Computed values

- tetragonal CaAl2Te4 in P4/nbm, #125, F atom occupying a Te lattice site (F_Te): r²SCAN+rVV10 with HSE06 band edges free-to-bound emission linewidth at 300 K (hole capture in charge state 0) 0.54 eV